Simulation summary

formula  system  method  remark  shortest bond length Mo-Mo [Å]  longest bond length Mo-Mo [Å]  bond length Mo-Cl (to the adsorbate) [Å]
clean Mo(110) surface  surface Mo atom (bonded to 10 Mo, and to Cl of the adsorbate; level with the adsorbate-free surface's top heavy atom; one of 3 alike) beside reacted SiMe3Cl (split into C3H9Si (on Mo) and Cl (on Mo)), coverage 0.89 per nm²  r2SCAN+rVV10  other products may be lower  2.66  3.15  2.58